Simulation summary

PdFeCo (space group No. 107) was studied in GGA-PBE, where its V/N equals 13.0 Å^3/atom.
Within r²SCAN, simple cubic tin is found to have a calculated density of 6.893 g cm⁻³, a mean nearest-neighbour distance of 3.058 Å, a unit cell dimension a of 3.058 Å and a mean bond length between the Sn site and its 6 nearest neighbours of 3.058 Å. Measurements on Sn (white tin (β, body-centred tetragonal), I41/amd) find a density of 7.3 g/cm³.
TaPtS4 (space group No. 10) was studied in DFT-LDA, where its DOS within ~0.2 eV of EF equals 0.533 states/eV per atom.
rock-salt europium monoxide (+0.5% uniaxial strain parallel to [111]) was studied in LAK, where its ⟨vF⟩ equals 1.361 10⁵ m/s, its maximum site-projected spin moment equals 6.475 Bohr magnetons, its strain energy Es equals 0.110 meV per atom and its stress along the uniaxial loading direction (positive for tension) equals 0.653 GPa. When unstrained EuO (rock salt, Fm-3m) is measured, the ordered moment is 6.9 μB (for Eu).